DFT results

HSE06@PBE gives the (100) surface of LiBeAs [P4/nmm] (9.4 Å film) an electron affinity of 2.84 eV. RPBE gives A15 Nb₃Ga [Pm3̄n] (remark: doubtful: it includes the strain energy of another functional's geometry) a formation energy of -0.16 eV/atom. MACE-MPA-0 (machine-learned potential) predicts that trigonal AuCu₃Sn₄ [P3̄m1] (remark: without LO-TO splitting) has a highest zone-center phonon frequency of 199 cm-1. vdW-DF-C09 gives tetragonal ordered Cd₀.₅Hg₀.₅Se [P4̄m2] a calculated gap between filled and empty levels of 0.000 eV.